DFT results

Compound & Case & Theory & Remark & Lower bound on the magnitude of the transition-state imaginary frequency [1/cm] \\
\hline
amorphous SiO2 surface bearing 4.1 OH per square nanometre & etch step (*O)Si(OH)3 + H2O(g) → *OH + Si(OH)4(g) (H2O breaking the last Si-O back bond, with a neighbouring group of the surface as the proton's relay; once the site has reacted with 1 H2O), site with one Si atom initially bonded to four O atoms (1.61, 1.62, 1.63, 1.64 Å), 1.45 nm² surface cell & r2SCAN+rVV10 & one patch of a glass that a learned potential made; one site of one small amorphous model; the surface is metastable, as it has a lower form & 332 \\